Computed values

crystal	space group	case	functional	remark	result
HfO$_2$ in the antipolar orthorhombic phase, space group Pbca (No. 61)	-	ε$_{xx}$ = ε$_{yy}$ = -2% referred to the polar phase's (011) plane, this phase's own lowest-energy orientation	DFT (LDA)	not checked against measurements	energy above the polar Pca2_1 film -21.5 meV per formula unit
α-quartz SiO$_2$	P3$_2$21	Na$_\text{i}$ center, total magnetic moment 0 μB for q = +1 and 1 μB for q = 0	HISS	one charge is never the lowest (negative U); this method missed its lab check	(+1/0) level relative to the valence band maximum 8.30 eV; (+1/0) level's depth below the conduction band minimum 0.67 eV
C at the (10-13)[1-210] symmetric tilt grain boundary in hcp Ru	-	one solute atom per 0.67 nm²	RPBE	the same calculation in r2SCAN missed its lab check	lowest segregation energy, referenced to an interstitial site in bulk Ru (negative values favour segregation) -1.19 eV
N on O's site in amorphous InGaZnO4	-	charge -1, as a nitride ion, with N bonded to Ga at 1.96 Å, In at 2.08 Å, In at 2.12 Å, In at 2.22 Å	DFT (r2SCAN)	a learned potential made the glass	highest harmonic vibrational frequency of the defect atoms (host fixed) 694 cm-1; Bader partial charge on that nitrogen -1.54 e
GaMe3 adsorbed on bare Si(100), with buckled dimers (p(2×2))	-	intact molecule, surface coverage 0.85 nm^-2	r2SCAN+rVV10	at best metastable, as a reacted form is lower in r2SCAN+rVV10	E$_{def}$(surface) 0.17 eV; deformation energy of the adsorbate 0.21 eV; adsorbate-slab interaction energy, excluding deformation energies -0.97 eV; change in nonlocal dispersion energy on adsorption -0.32 eV
Pd–Xe pair (neutral atoms, isolated)	-	most stable electronic state found within the spin-unrestricted approach	scalar-relativistic r2SCAN	-	number of unpaired electrons (n$_α$ − n$_β$) at r = 0.35 Å 0.00; number of unpaired electrons (n$_α$ − n$_β$) at r = 0.4 Å 0.00; number of unpaired electrons (n$_α$ − n$_β$) at r = 0.45 Å 0.00; number of unpaired electrons (n$_α$ − n$_β$) at r = 0.5 Å 2; number of unpaired electrons (n$_α$ − n$_β$) at r = 0.6 Å 2; number of unpaired electrons (n$_α$ − n$_β$) at r = 0.8 Å 2
substitutional Cl on Al sites at the Σ3 (111)[1$\bar{1}$0] STGB in CsCl-structured NiAl	-	1.76 solutes per nm² of boundary	RPBE	not checked against measurements	segregation energy from the same sort of site in bulk NiAl (negative if bound) at the most stable site -0.87 eV
a-Si$_3$N$_4$ surface at coverages of 4.3 nm⁻² for NH$_2$ and 4.3 nm⁻² for NH	-	N atom (bonded to 2 C and Sn, and to Si of the surface) of intact adsorbed Sn(NMe2)4, surface coverage 0.86 nm⁻²	HSE06 ΔSCF on r2SCAN+rVV10 geometries	not checked against measurements; one small patch, and a learned potential made the glass; the surface is metastable, as it has a lower form; partly dissociated, with a bond stretched by over 18%; a bond of the surface opens	N 1s core-level shift relative to N bonded to 2 C and Sn in gas-phase Sn(NMe2)4 0.26 eV
4H-SiC	P63mc	Y on C's site, 4H polytype, quasi-cubic (k) C site, charge +3, Y relaxed off the site, like an interstitial beside a vacancy	DFT (r2SCAN)	-	minimum yttrium–silicon separation within the combined coordination environment of Y and its starting site 2.36 Å; Y–Si stretching force constant for the nearest Si among the neighbors of Y and of its initial site 14.9 eV/Å²; interatomic distance from Y to its 2nd nearest Si among the neighbours of Y and of its original site 2.38 Å; k$_{stretch}$(Y–Si) for the 2nd nearest Si neighbouring Y or its starting site 16.8 eV/Å²; Y–C distance for the 2 nearest C atoms among the neighbors of Y and of its initial site 2.43 Å; spring constant for stretching between yttrium and each of the 2 closest carbon atoms adjacent to it or to its initial position 5.8 eV/Å²
tetragonal ZrO$_2$ (P42/nmc)	-	ε$_{xx}$ = ε$_{yy}$ = -2% referred to the polar phase's (101) plane, this phase's own lowest-energy orientation	DFT-PBEsol	the same calculation in r2SCAN+rVV10 missed its lab check	mean static k value at fixed strain 40.7; out-of-plane static permittivity at fixed strain, fourfold axis about 45° from the film normal 40.6; smallest principal value of ε$_r$^S (static) 19.3; middle eigenvalue of the static dielectric tensor at fixed strain 46.4; maximum principal static dielectric constant, strain-clamped 56.6
MoO$_2$Br adsorbate on Mo(110)	-	-	r2SCAN+rVV10//rev-vdW-DF2	the same calculation in rev-vdW-DF2 missed its lab check; some starts fell apart, so it may be short-lived	adsorption energy (negative values indicate binding) -6.07 eV; formation energy taking Mo(s), HBr(g), H$_2$O(g) and H$_2$(g) as the reference states -4.20 eV
AlN(0001) with 0.75 ML NH$_2$ + 0.25 ML NH$_3$ on the surface Al atoms	-	reaction N-H* + Ru(PhEt)(Et-chd) → N-Ru(PhEt)(Et-chd·H)* (Ru(PhEt)(Et-chd) = (1-ethyl-1,4-cyclohexadiene)(ethylbenzene)ruthenium), surface cell area 1.00 nm², p = 10 Pa	transition-state theory on r2SCAN+rVV10	this method missed its lab check on sticking probabilities; a lower path may exist; crowded by its periodic images; the polar slab has an unscreened field; with estimated vibrations	log10 of the forward prefactor in s⁻¹ at 250 °C, with the adsorbed state as the initial state 10.5; log10[k(250 °C)/s⁻¹] for the adsorbed precursor state reacting -15.8